compound  case  functional  net Bader charge of the reacting W atom at the TS [e]  net Bader charge of the reacting C atom at the TS [e]  net Bader charge of the reacting H atom at the TS [e]
bare W(110)  reaction Ru(EtCp)2 → C14H17Ru* + H* (by C-H scission; Ru(EtCp)2 = bis(ethylcyclopentadienyl)ruthenium) at a full inhibitor layer of butanal (bound by butanal → C4H7O* + ½ H2; 4.0 per nm²), 1.48 nm² cell  r²SCAN+rVV10  0.27  -0.27  -0.17